crystal, space group, case, method, remark, result
(100)-oriented TiAl3-type VPt3 surface, -, 5.8 Å slab, DFT-PBEsol, -, surface energy 2.69 J/m²
(110)-oriented Mg3Au4Zn surface, P4/mmm, 11.5 Å slab, rev-vdW-DF2, doubtful, density of states within about 0.2 eV of the Fermi level 0.349 states/eV per atom
perovskite rubidium calcium hydride, -, "Y-on-Ca substitution, x_Y = 12.5%", DFT-PBEsol, doubtful, net spin moment of the cell 0.333 μB; largest spin moment on one atom 0.049 μB
BaLa2RuO6, R-3, "Hf-on-La substitution, on 1 of 8 sublattice sites", DFT (r2SCAN), doubtful: it includes the strain energy of another functional's geometry, substitution energy -0.08 eV
(110)-oriented TaPd surface, P4/nmm, 11.6 Å slab, hybrid DFT (HSE06), -, calculated band gap 0.00 eV
Nb4VTl, Amm2, -, DFT (r2SCAN), -, density 9.674 g/cm³; mean distance to the nearest neighbour 2.738 Å; lattice constant a 3.411 Å; lattice constant b 4.702 Å; lattice constant c 13.42 Å; mean distance from V to its 2 nearest neighbours 2.672 Å
Sc7Rh2Se2, -, "(010) film, about 14 Å thick (on the ordered crystal's own axes), with Ru for the outermost Rh", DFT (r2SCAN), -, density of states within about 0.2 eV of the Fermi level 0.781 states/eV per atom
(100)-oriented HfTiNiSi2 surface, I-4m2, 7.6 Å slab, DFT-PBEsol, -, work function 4.09 eV
EuFCl, P4/nmm, "(100) surface, 10.1 Å film", DFT (r2SCAN), -, ionization energy 2.09 eV
InGaAl3Sb5, R3m, -, MACE-MPA-0 (machine-learned potential), -, bulk modulus 48 GPa
PdAu2Sn4, C2/m, -, MACE-MPA-0 (machine-learned potential), -, formation energy -0.26 eV per atom
InAl3P3As, Cm, -, DFT (r2SCAN), -, calculated smallest direct gap 2.092 eV